Simulation summary

According to r2SCAN+U, FrPu2Cl6 (space group C2/m) has a magnetization M of 1.2 μ_B/atom. According to r2SCAN+U, HgCrAsO₆ (space group P312) has a magnetization M of 0.1 μ_B/atom. At the r2SCAN level, CrNi₇ (space group P4/mmm) shows a magnetization M of 0.1 μ_B/atom. At the r2SCAN+U+rVV10 level, V₃SeCl₇ (space group Cm) shows a magnetization M of 0.0 μ_B/atom. According to r2SCAN, GdNiGe (space group Pnma) has a magnetization M of 0.0 μ_B/atom. At the r2SCAN level, Na₂TlCaF₈ (space group Pmmm) shows a magnetization M of 0.1 μ_B/atom. According to r2SCAN, Rb₆SiF₁₂ (space group R3̄) has a magnetization M of 0.1 μ_B/atom. At the r2SCAN+rVV10 level, manganese disulfide (space group P2₁/m) shows a magnetization M of 0.0 μ_B/atom.